Simulation summary

hexagonal tantalum disilicide [P6_222, hexagonal], V_Si–C complex by r²SCAN (remark: not checked against measurements) -> log10 of the vacancy concentration per host atom required to trap 50% of the C at 100 °C -28.9, log10 of the vacancy concentration per host atom required to trap 50% of the C at 400 °C -16.7, log10 of the vacancy concentration per host atom required to trap 50% of the C at 800 °C -11.1